When free-standing TiO2 in the rutile structure (P42/mnm, (100) slab, thickness = 6 cation layers) (2×2 in-plane cell, uptake of 1 NH3 per face per 54 Å²) is calculated with r²SCAN on r²SCAN+rVV10 geometries (remark: not checked against measurements; these methods wrongly put other TiO2 phases below rutile), the total energy referenced to the bulk P42/mnm rutile phase and isolated NH3 molecules (T = 0 K) is 152.4 meV per cation.